DFT results

Within r²SCAN, an ordered alloy with La on 1 of 16 W sites in W in Im-3m (neutral W15La cell of symmetry Pm-3m) is found to have an average lattice parameter a referred to the host unit cell of 3.200 angstrom.
An ordered alloy with Bi substituting for 1 of 16 Cu atoms in copper in Fm-3m (charge-neutral Cu15Bi supercell (Im-3m)) was studied in GGA-PBEsol, where its average lattice parameter a referred to the host unit cell equals 3.663 angstrom.